Crystal, Symmetry, System, Theory, Remark, Result
hexagonal Zr₃Cu₄Ge₂, No. 189, under uniaxial strain of -1% in the [11̄00] direction, PBE, -, DOS within ~0.2 eV of EF 0.352 states/eV per atom
CoPSe3, R-3, at 4 GPa, rev-vdW-DF2, -, DOS within ~0.2 eV of EF 0.315 states/eV per atom
rhombohedral Hf₄ZrN₅, No. 166, at a pressure of 6 GPa, PBEsol, -, DOS within ~0.2 eV of EF 0.295 states/eV per atom
monoclinic TiPdSi₂, No. 11, "biaxially strained by +2.4% in the (100) plane, cell otherwise fixed", TPSS, -, DOS within ~0.2 eV of EF 0.336 states/eV per atom
cubic Laves phase LuAl₂, -, +1.5% equibiaxial strain in (001), PBE, -, DOS within ~0.2 eV of EF 0.593 states/eV per atom; E_strained − E_unstrained 5.226 meV/atom; ⟨σ∥⟩ (tension positive) 2.779 GPa
orthorhombic TiTaO₄, No. 65, -, PBEsol, -, DOS within ~0.2 eV of EF 0.563 states/eV per atom; spin polarization near the Fermi level 35.47 %; max. atomic spin moment ms 0.395 μB
tetragonal PdCuTi₄, No. 123, -, PBE, doubtful, DOS within ~0.2 eV of EF 1.613 states/eV per atom
rhombohedral WCu, No. 166, -, LDA, -, DOS within ~0.2 eV of EF 0.593 states/eV per atom; mean Fermi velocity ⟨vF⟩ 5.866 10⁵ m/s
La3PbC, Pm-3m, -, SCAN, -, DOS within ~0.2 eV of EF 0.476 states/eV per atom
rhombohedral RuCu₂Al, No. 166, -, PBEsol, -, DOS within ~0.2 eV of EF 0.624 states/eV per atom
hexagonal Li₂PbSi, No. 194, -, r2SCAN, doubtful, DOS within ~0.2 eV of EF 0.348 states/eV per atom
hexagonal WCoGe, No. 189, cell parameters taken from WPdGe, PBE, -, DOS within ~0.2 eV of EF 0.948 states/eV per atom; spin polarization near the Fermi level -24.61 %; max. atomic spin moment ms 0.989 μB